DFT results

stannite SnHgCu2S4, substitutional Ga impurity at the Sn site (GaSn), sublattice concentration 1/4 | r2SCAN meta-GGA | lattice parameter along the a axis: 5.544 Å | lattice constant c: 10.91 Å | ΔV_atom/V_atom: -1.750 %
Mo2La2O7 in I41/amd | r2SCAN meta-GGA | lattice parameter along the a axis: 7.490 Å | lattice constant c: 10.59 Å
AgCa2O6I in R3 | DFT (PBEsol) | lattice parameter along the a axis: 5.731 Å | lattice constant c: 15.16 Å
Hf5C4N, thin (100)-oriented layer, film thickness ~11 Å, {310}-oriented with respect to the parent cubic axes | DFT (PBEsol) | lattice parameter along the a axis: 4.586 Å | unit-cell edge length b: 7.257 Å | nearest-neighbor distance averaged over all atoms: 2.202 Å | separation of the outermost nuclei along the surface normal: 10.11 Å
Nb3As2P in Imm2 | r2SCAN meta-GGA | lattice parameter along the a axis: 3.428 Å | unit-cell edge length b: 10.23 Å | lattice constant c: 11.66 Å
rhombohedral LaGaO3 in R-3c, Pb substituting for Ga, 1 in 8 | r2SCAN meta-GGA | lattice parameter along the a axis: 5.617 Å | lattice constant c: 13.54 Å | ⟨d_NN⟩ (dopant site, 6-fold coordination): 2.235 Å | ΔV_atom/V_atom: 4.658 %
W2Ta in I4/mmm | r2SCAN meta-GGA | lattice parameter along the a axis: 3.198 Å | lattice constant c: 9.671 Å
SrRuOsO6 in P312, N substituting for O, 2.78% N | r2SCAN meta-GGA (remark: doubtful) | lattice parameter along the a axis: 5.257 Å | lattice constant c: 5.224 Å | ⟨d_NN⟩ (dopant site, 2-fold coordination): 1.834 Å | ΔV_atom/V_atom: 0.017 %
RuTaO4 in I41md | r2SCAN meta-GGA | lattice parameter along the a axis: 6.762 Å | lattice constant c: 5.886 Å | mass per unit volume: 8.540 g/cc | nearest-neighbor distance averaged over all atoms: 1.968 Å | min. internuclear distance: 1.933 Å
iridium dinitride in P21/c, substitutional Y impurity at the Ir site (YIr), sublattice concentration 1/12 | r2SCAN meta-GGA | lattice parameter along the a axis: 4.877 Å | unit-cell edge length b: 4.947 Å | lattice constant c: 4.905 Å | ⟨d_NN⟩ (dopant site, 6-fold coordination): 2.280 Å | ΔV_atom/V_atom: 3.028 %
GaMnCuSe3 in P1 | DFT (PBEsol) | lattice parameter along the a axis: 3.982 Å | unit-cell edge length b: 5.649 Å | lattice constant c: 6.885 Å | mass per unit volume: 5.266 g/cc | nearest-neighbor distance averaged over all atoms: 2.401 Å | average bond length from Se to its 4 closest atoms: 2.441 Å
2H-tungsten(IV) selenide in P63/mmc, substitutional Te impurity at the W site (TeW), sublattice concentration 1/8 | r²SCAN+D3(BJ) | lattice parameter along the a axis: 3.382 Å | lattice constant c: 12.94 Å | ⟨d_NN⟩ (dopant site, 6-fold coordination): 2.702 Å | ΔV_atom/V_atom: 3.839 %
Sn9Y2Mg in P4/mmm, substitutional Hf impurity at the Y site (HfY), sublattice concentration 1/4 | r2SCAN meta-GGA | lattice parameter along the a axis: 4.640 Å | lattice constant c: 14.17 Å | ⟨d_NN⟩ (dopant site, 12-fold coordination): 3.274 Å | ΔV_atom/V_atom: -1.297 %
UAsTe in P4/nmm, substitutional Bi impurity at the Te site (BiTe), sublattice concentration 1/8 | DFT (PBEsol) | lattice parameter along the a axis: 4.083 Å | lattice constant c: 8.616 Å | ⟨d_NN⟩ (dopant site, 5-fold coordination): 3.144 Å | ΔV_atom/V_atom: 0.129 %
Cu4RhTa in F-43m, substitutional Pd impurity at the Cu site (PdCu), 3.12% Pd doping | r2SCAN meta-GGA | lattice parameter along the a axis: 6.724 Å | ⟨d_NN⟩ (dopant site, 6-fold coordination): 2.433 Å | ΔV_atom/V_atom: 0.758 %
InAg4Au in C2/m | r2SCAN meta-GGA | lattice parameter along the a axis: 9.201 Å | unit-cell edge length b: 4.258 Å | lattice constant c: 5.789 Å | mass per unit volume: 11.43 g/cc | nearest-neighbor distance averaged over all atoms: 2.876 Å | angle between the a and c axes of the conventional cell: 107.8 °
ordered Cd0.125Zn0.875Se0.125Te0.875 in P1 | r2SCAN meta-GGA | lattice parameter along the a axis: 4.309 Å | unit-cell edge length b: 8.319 Å | lattice constant c: 13.44 Å
Nb3N in Pnma | r2SCAN meta-GGA | lattice parameter along the a axis: 5.519 Å | unit-cell edge length b: 8.015 Å | lattice constant c: 5.470 Å
GaAl2P2Sb in Imm2 | r2SCAN meta-GGA | lattice parameter along the a axis: 4.029 Å | unit-cell edge length b: 4.031 Å | lattice constant c: 17.06 Å
YAgHfS4 in Imma | r2SCAN meta-GGA | lattice parameter along the a axis: 7.558 Å | unit-cell edge length b: 7.888 Å | lattice constant c: 11.01 Å
titanium(II) sulfide in P63/mmc | r2SCAN meta-GGA | lattice parameter along the a axis: 3.268 Å | lattice constant c: 6.428 Å | mass per unit volume: 4.466 g/cc | nearest-neighbor distance averaged over all atoms: 2.478 Å | average bond length from Ti to its 6 closest atoms: 2.478 Å [expt.: a = 3.3 Å (hP4), density 4.46 g/cm³]
MnAl in Pm-3m, Sc substituting for Mn, 1 in 16 | DFT (PBEsol) | lattice parameter along the a axis: 2.942 Å | ⟨d_NN⟩ (dopant site, 8-fold coordination): 2.704 Å | ΔV_atom/V_atom: 2.946 %
MgH4O2I2 in C2/m, substitutional S impurity at the I site (SI), sublattice concentration 1/6 | HSE06 hybrid DFT | lattice parameter along the a axis: 10.13 Å | unit-cell edge length b: 8.877 Å | lattice constant c: 4.198 Å | ⟨d_NN⟩ (dopant site, 2-fold coordination): 2.562 Å | ΔV_atom/V_atom: -2.752 %
ordered In0.5Ga0.5P0.5As0.5 in Pmm2 | HSE06 hybrid DFT | lattice parameter along the a axis: 4.074 Å | unit-cell edge length b: 4.085 Å | lattice constant c: 11.65 Å | mass per unit volume: 4.977 g/cc | nearest-neighbor distance averaged over all atoms: 2.484 Å | min. internuclear distance: 2.412 Å
In2GaP2As in P-3m1, Sn substituting for As, 1 in 4 | r2SCAN meta-GGA | lattice parameter along the a axis: 3.828 Å | lattice constant c: 9.722 Å | ⟨d_NN⟩ (dopant site, 6-fold coordination): 2.986 Å | ΔV_atom/V_atom: 2.302 %
monoclinic indium digermanate, substitutional Rh impurity at the In site (RhIn), sublattice concentration 1/6 | r2SCAN meta-GGA | lattice parameter along the a axis: 6.648 Å | unit-cell edge length b: 8.769 Å | lattice constant c: 4.905 Å | ⟨d_NN⟩ (dopant site, 6-fold coordination): 2.051 Å | ΔV_atom/V_atom: -2.046 %
InNi4Zr in F-43m, substitutional Ga impurity at the In site (GaIn), sublattice concentration 1/4 | r2SCAN meta-GGA | lattice parameter along the a axis: 6.830 Å | ⟨d_NN⟩ (dopant site, 16-fold coordination): 2.836 Å | ΔV_atom/V_atom: -1.372 %
HgSrO2 in R-3m | HSE06 hybrid DFT | lattice parameter along the a axis: 3.860 Å | lattice constant c: 19.15 Å | mass per unit volume: 6.457 g/cc | nearest-neighbor distance averaged over all atoms: 2.115 Å | average bond length from Hg to its 2 closest atoms: 1.974 Å
ordered Ga0.625Al0.375Se0.5S0.5 in P3m1, substitutional Sb impurity at the S site (SbS) (site 1 of 4), sublattice concentration 1/12 | r²SCAN+D3(BJ) | lattice parameter along the a axis: 3.700 Å | lattice constant c: 31.61 Å | ⟨d_NN⟩ (dopant site, 3-fold coordination): 2.573 Å | ΔV_atom/V_atom: 1.451 %
TiAl2 in P63/mmc | r2SCAN meta-GGA | lattice parameter along the a axis: 5.115 Å | lattice constant c: 8.373 Å
Ti2WHfC4 in R-3m | r2SCAN meta-GGA | lattice parameter along the a axis: 3.120 Å | lattice constant c: 30.58 Å
θ-CuAl2 in I4/mcm, substitutional Ni impurity at the Al site (NiAl), 6.25% Ni doping | r2SCAN meta-GGA | lattice parameter along the a axis: 6.018 Å | lattice constant c: 4.679 Å | ⟨d_NN⟩ (dopant site, 15-fold coordination): 2.857 Å | ΔV_atom/V_atom: -1.915 %